Crystal  Space group  Method  Largest atomic moment [μB]  Magnetisation [T]  Size of the spin polarisation at Fermi level [%]  Lead of parallel spins over the best other order [meV per magnetic atom]
TaNb3Mn8Sn4  Pm-3m, #221  PBEsol  0.59  0.19  88  21